First-principles data

According to r²SCAN, SrRhZnSn2 (P4/nmm, tetragonal) has a ρλ along the worst axis of 28.2 ×10⁻¹⁶ Ω m².
According to r²SCAN, BaIrSbO6 (P312) has a theoretical smallest direct band-gap energy Eg,dir of 0.57 eV and a theoretical band-gap energy (incl. SOC) of 0.21 eV.